Simulation summary

PBEsol run on single Rh adatom on Rh(111) under 3% biaxial tensile strain (remark: functionals disagree on its spin) finished: distance to the nearest Rh atom (at the easiest hop's saddle) = 2.38 Å, height above the clean surface's outermost atom (at the easiest hop's saddle) = 1.80 Å, Bader charge (at the easiest hop's saddle) = 0.00 e, magnitude of its Hirshfeld spin moment (at the easiest hop's saddle) = 0.00 μB